Crystal, Space group, Functional, Remark, Formation energy [eV per atom]
AlCuPtMn, "F-43m, #216", DFT-LDA, doubtful: it includes the strain energy of another functional's geometry, -0.3
Nb₂YGdO₈, "I-4m2, #119", BEEF-vdW, doubtful: it includes the strain energy of another functional's geometry, -3.2
Ga₂SeS, "Cm, #8", DFT-LDA, -, -0.7
Mo₆Ta, "R-3m, #166", r²SCAN-L, doubtful: it includes the strain energy of another functional's geometry, -0.1
Ag₈P, "I4/mmm, #139", OFR2, doubtful: it includes the strain energy of another functional's geometry, 0.1
Y2Ni3Cu, P63/mmc, GGA-PBEsol, -, -0.4
Ta3W2Ru, P4/mmm, vdW-DF2, doubtful: it includes the strain energy of another functional's geometry, -0.2
ScIrGa2, P21/m, GGA-PBEsol, -, -0.7